{"compound": "La5Ni6In11", "space_group": "Cmmm, No. 65", "system": "(100) facet, top layer In, then 2 La", "method": "r²SCAN", "surface formation energy [J m-2]": 1.13}